Simulation summary

RuBr2F6 (space group P-1) by r2SCAN+rVV10 -> energy above hull 0.0 meV/atom, cohesive energy 3.14 eV/atom, density 4.21 g/cm³
AgHfO(PO₄) (space group C2/c) by r²SCAN -> energy above hull 41 meV/atom, cohesive energy 5.90 eV/atom, density 6.29 g/cm³, formation energy with spin-orbit coupling -2.541 eV/atom